Calculated properties

amorphous InGaZnO4 of low density (4.75 g/cm³), In atom (bonded to 5 O at 2.03 to 2.26 Å), defect-free, quenched sample 8 / r2SCAN with semicore states (remark: such values missed their lab check, which had only other elements; a learned potential made the glass) / quadrupole coupling C_Q of ¹¹⁵In: 247 MHz